{"formula": "V5W3", "sg": "Cmmm", "xc": "AM05", "V/N [Å³/atom]": 14}
{"formula": "MgSiPSb", "sg": "I212121", "xc": "HSE06", "theoretical band-gap energy [eV]": 1.3}